Computed values

Crystal  Symmetry  System  Functional  Result
(010) Hf2TiCo2Si3 surface  Cmcm  -  r2SCAN  r2SCAN-calculated hydrogen adsorption energy ΔE_H -0.72 eV; r2SCAN-calculated sulfur adsorption energy ΔE_S -3.37 eV; hydrogen adsorption energy minus sulfur adsorption energy with the r2SCAN meta-GGA functional 2.65 eV
Os  P63/mmc  (0001) surface  r2SCAN  r2SCAN-calculated hydrogen adsorption energy ΔE_H -0.54 eV; r2SCAN-calculated sulfur adsorption energy ΔE_S -2.51 eV; hydrogen adsorption energy minus sulfur adsorption energy with the r2SCAN meta-GGA functional 1.97 eV
(111) HfNi4Pd surface  F-43m  -  r2SCAN  r2SCAN-calculated hydrogen adsorption energy ΔE_H -0.76 eV; r2SCAN-calculated sulfur adsorption energy ΔE_S -2.53 eV; hydrogen adsorption energy minus sulfur adsorption energy with the r2SCAN meta-GGA functional 1.77 eV
Th2Pd  I4/mcm  (211) surface  r2SCAN  r2SCAN-calculated hydrogen adsorption energy ΔE_H -0.904 eV; r2SCAN-calculated adsorption energy E_ads for CO -3.27 eV; r²SCAN adsorption energy difference ΔE_H − ΔE_CO 2.37 eV